alpha-Al2O3 (R-3c), interstitial Fe, charge +1, spin 3/2, about Ci symmetry, nucleus: Al with 6 O at 1.84 to 1.98 Å, 3.69 Å from the atom with the most spin, mean of 2 alike / HSE06 (remark: the isotropic part lacks core polarization) / isotropic ²⁷Al hyperfine coupling a 1.05 MHz / axial ²⁷Al hyperfine coupling b (A∥ = a + 2b) 0.43 MHz
wurtzite AlN (P63mc), interstitial N, charge +1, spin 1, about Cs symmetry, nucleus: Al with 4 N at 1.84 to 1.90 Å, 1.9 Å from the atom with the most spin / DD-PBE0 on HSE06 geometries (remark: the isotropic part lacks core polarization) / isotropic ²⁷Al hyperfine coupling a 23.8 MHz / axial ²⁷Al hyperfine coupling b (A∥ = a + 2b) 4.59 MHz